1. RuIr4 (R-3m), (10-11) surface, 4.7 Å film: HSE06 average DOS within approximately ±0.2 eV of the Fermi level 0.950 states/eV per atom
2. V$_5$Sb$_4$(1 1 0) slab (I4/m), 20.7 Å film: HSE06 average DOS within approximately ±0.2 eV of the Fermi level 0.460 states/eV per atom
3. Y3Ni2AuIn3 (P-62m), (10-10) surface, 6.5 Å film: vdW-DF2 (remark: doubtful) average DOS within approximately ±0.2 eV of the Fermi level 0.993 states/eV per atom
4. TiCoP(0 0 1) slab (Pnma), 6.8 Å film: LDA average DOS within approximately ±0.2 eV of the Fermi level 0.974 states/eV per atom
5. AuAg$_4$, (001)-oriented slab, about 10 Å thick ({100} on the underlying cubic axes), with Li for the outermost Ag: mBEEF average DOS within approximately ±0.2 eV of the Fermi level 0.320 states/eV per atom
6. BaAuIn$_2$Ge(1 0 0) slab (I4mm), 4.7 Å film: r2SCAN average DOS within approximately ±0.2 eV of the Fermi level 0.510 states/eV per atom
7. TaRh$_2$Ni(1 0 0) slab (I4/mmm), 3.9 Å film: PBEsol average DOS within approximately ±0.2 eV of the Fermi level 0.887 states/eV per atom
8. TaRu$_2$(0 0 1) slab (I4$_1$/amd), 6.0 Å film: PBEsol average DOS within approximately ±0.2 eV of the Fermi level 1.028 states/eV per atom
9. LaScPt$_2$Ge$_2$(10$\bar{1}$0) slab (P$\bar{3}$m1), 11.3 Å film: PBEsol average DOS within approximately ±0.2 eV of the Fermi level 0.639 states/eV per atom
10. NbRh, (001) film, about 11 Å thick: PBEsol average DOS within approximately ±0.2 eV of the Fermi level 0.815 states/eV per atom
11. CoPt2Ge4 (C2/m), (110) surface, 9.5 Å film: r2SCAN average DOS within approximately ±0.2 eV of the Fermi level 0.384 states/eV per atom
12. Y2RuFe3 (P63/mmc), (10-10) surface, 13.1 Å film: HSEsol average DOS within approximately ±0.2 eV of the Fermi level 0.457 states/eV per atom, spin polarization P close to the Fermi level -23.39 %, maximum site-projected spin moment 3.143 μB
13. CdSn$_4$Te$_5$(1 1 0) slab (I4/mmm), 9.4 Å film: PBEsol average DOS within approximately ±0.2 eV of the Fermi level 0.080 states/eV per atom
14. Ti$_2$Nb$_2$C$_3$(0 0 1) slab (C2/m), 5.3 Å film: WC average DOS within approximately ±0.2 eV of the Fermi level 0.862 states/eV per atom
15. SrIrCoSi$_2$(1 0 0) slab (I$\bar{4}$m2), 8.0 Å film: r2SCAN average DOS within approximately ±0.2 eV of the Fermi level 0.442 states/eV per atom
16. NbW$_6$Mo$_5$(0 0 1) slab (Immm), 13.4 Å film: r2SCAN (remark: doubtful) average DOS within approximately ±0.2 eV of the Fermi level 0.608 states/eV per atom
17. PtPd$_4$Cu$_4$ (I4/mmm): HSEsol average DOS within approximately ±0.2 eV of the Fermi level 0.342 states/eV per atom
18. ScMnSi (P4/nmm), (001) surface, 13.3 Å film: HSE06 average DOS within approximately ±0.2 eV of the Fermi level 0.260 states/eV per atom, spin polarization P close to the Fermi level -26.03 %, maximum site-projected spin moment 2.666 μB
19. Y3CuZn2 (P4/mmm), (110) surface, 9.8 Å film: r2SCAN average DOS within approximately ±0.2 eV of the Fermi level 0.793 states/eV per atom
20. Ni$_5$Si$_2$(1 1 0) slab (Cccm), 10.0 Å film: r²SCAN+rVV10 average DOS within approximately ±0.2 eV of the Fermi level 0.678 states/eV per atom
21. Ba$_2$AuSe(1 0 0) slab (Cmcm), 11.3 Å film: vdW-DF3-opt2 (remark: doubtful) average DOS within approximately ±0.2 eV of the Fermi level 0.647 states/eV per atom
22. Ti$_4$VGa$_5$(1 0 1) slab (P4/mmm), 8.1 Å film: r²SCAN+D3(BJ)-ATM (remark: doubtful) average DOS within approximately ±0.2 eV of the Fermi level 0.496 states/eV per atom, spin polarization P close to the Fermi level 37.08 %, maximum site-projected spin moment 1.566 μB
23. Mg5Cu4Zn (P4/mmm), (110) surface, 8.8 Å film: r2SCAN average DOS within approximately ±0.2 eV of the Fermi level 0.313 states/eV per atom
24. Ca2Au2PSb (P3m1): HSE06 average DOS within approximately ±0.2 eV of the Fermi level 0.044 states/eV per atom